Calculated properties

G0W0@r2SCAN + r2SCAN relaxation energies gives Cr at an interstitial site in ZrHfO4 (space group P2_1) (ordered alloy) (remark: a lower state may be missing; less sure for a partly filled d or f shell; the host's gap may be too narrow; not converged with the cell's size; not checked against measurements) a (1−/2−) level relative to the valence band maximum of 4.83 eV.